DFT results

With DFT (r2SCAN), we obtain for Mg2ZnN2 in I4/mmm (-2.4% (100) biaxial strain) a volume per atom of 11.4 Å³ per atom.
Calculations on Ga3AlAs2Sb2 in P3m1 with DFT (r2SCAN) yield a bulk modulus B0 of 61 GPa.
With hybrid DFT (HSE06), we obtain for Sr3GeO in Pm-3m (in the Ca3GeO lattice) a lowest optical-branch frequency at the BZ center (negative for an imaginary mode) of 68.65 cm^-1.
With PET-OMat-S+D3(BJ) (machine-learned potential), we obtain for Rb2TiCl4Br2 in I4/mmm (+2.4% biaxial strain in the (001) plane, other dimensions held) (remark: without LO-TO splitting) a maximum zone-center phonon frequency (no LO-TO splitting) of 319 cm^-1.
With DFT-PBEsol, we obtain for TiMo2V in F-43m an elastic-constant Debye temperature TD of 374.1 K.
With AM05+SOC, we obtain for WRh3 in P63/mmc a density of states within about 0.4 eV of the Fermi energy of 0.719 states/eV per atom.
Calculations on Sn3GeTe4 in P3m1 with rVV10 yield a heat of formation of -0.17 eV per atom.
With DFT (r2SCAN), we obtain for Rb4Br3I in Cmmm a volume per atom of 43.8 Å³ per atom.
Calculations on Na2HPS4 in Cm with SevenNet-l3i5 (machine-learned potential) (remark: doubtful: it relaxed to a cell whose proportions differ from the given one's by over 8%) yield a bulk modulus B0 of 11 GPa.
Calculations on Ti2Ru3IrAl2 in I-4m2 with hybrid DFT (HSE06) yield a density of states within about 0.2 eV of the Fermi energy of 0.367 states/eV per atom.
Calculations on Fe5Ga in Cmmm (+1.6% (001) biaxial strain) with DFT-PBEsol (remark: without LO-TO splitting) yield a maximum zone-center phonon frequency (no LO-TO splitting) of 316 cm^-1.
Calculations on BaSrNb2O6 in Fm-3m (at 10 GPa) with DFT (r2SCAN) yield an a-axis lattice constant of 8.010 Å, a mass density of 6.551 g/cm3, a mean NN distance of 2.168 Å, a minimum first-shell distance around Ba of 2.832 Å, a longest Ba–X distance (X = first-shell neighbor) of 2.832 Å and a ΔV/V of -4.688 %.